First-principles data

* PdMg3 (Pm-3m, no. 221): PBE elastic constant C44 52.23 GPa, VRH Poisson's ratio 0.298
* SrEuTi2O6 (Fm-3m, no. 225), at 12 gigapascals: PBEsol magnetization M 0.68 Bohr magnetons per atom
* MgMo4Al (C2/m, no. 12), (001) biaxial strain, ε = +1.2%: PBEsol average DOS within approximately ±0.2 eV of the Fermi level 0.766 states/eV per atom, E_strain 3.110 meV atom⁻¹, mean in-plane stress σ∥ (positive = tensile) 2.811 GPa
* W2Se3S, sheet, +2% biaxial strain in its plane: PBE (remark: doubtful) electron affinity 4.09 eV
* MoAsBr (R3m, no. 160), at 1 gigapascals: PBE+D3(BJ) unit cell dimension a 3.248 angstrom, c-axis length 19.11 angstrom, D_calc 7.155 g/cm3, mean NN distance 2.560 angstrom, shortest Br nearest-neighbour distance 2.585 angstrom, longest Br–neighbour distance in the first coordination sphere 2.585 angstrom
* TiV2W3N6 (Imm2, no. 44), +3% [001] uniaxial strain: PBE atomic volume 9.8 Å3/atom
* ZrV6N7 (R-3, no. 148): PBEsol average DOS within approximately ±0.4 eV of the Fermi level 0.704 states/eV per atom
* MgCdZn2Se4 (P3m1, no. 156), constrained to the MgCdZn2S4 lattice: PBE effective mass of electrons 0.13 m_0
* AuGe2 (Fm-3m, no. 225): PBEsol average DOS within approximately ±0.2 eV of the Fermi level 0.524 states/eV per atom, mean carrier speed at the Fermi energy 8.689 10⁵ m/s, Drude ħω_p (rms average over x, y and z) 7.727 eV, direction-averaged ρλ 8.009 10⁻¹⁶ Ω m²
* GaAlAs2 (P1, no. 1), P1-type ordering: GFN1-xTB (tight binding) energy difference ΔE with respect to the Cm ordered configuration 0.443 meV atom⁻¹
* LiCu3 (I4/mmm, no. 139), (110) biaxial strain, ε = -1.5%: PET-MAD-S 1.6 (machine-learned potential) atomic volume 11.3 Å3/atom
* InGa3Se2S2 (P3m1, no. 156), +3% [1-100] uniaxial strain: PBE+D3(BJ) average Poisson strain -0.684 %
* MnFePtNi5 (Pmmm, no. 47): MACE-MPA-0 (machine-learned potential) polycrystalline shear modulus in the Voigt-Reuss-Hill approximation 99.16 GPa, Young's modulus (Voigt–Reuss–Hill average) 255.6 GPa, VRH Poisson's ratio 0.289, aggregate compressional wave velocity VP 5.680 km/s, polycrystalline transverse sound velocity 3.095 km/s, θD from the mean sound velocity 448.7 K
* Mg3Cu3Bi4 (P-43m, no. 215): LDA calculated electronic band gap 0.00 eV
* 1T-SnS2, (0001) biaxial strain, ε = -0.8%: PBE+D3(BJ) static dielectric constant ε0 15.0; vs experiment: unstrained SnS2 (P-3m1): static permittivity 17.8 (in the basal plane, infrared reflectivity)
* TiNb2N3 (I4/mmm), +2% uniaxial strain along [110], other dimensions held: PET-OMat-S (machine-learned potential) E_strain 7.452 meV atom⁻¹, applied uniaxial stress (σ > 0 for tension) 10.64 GPa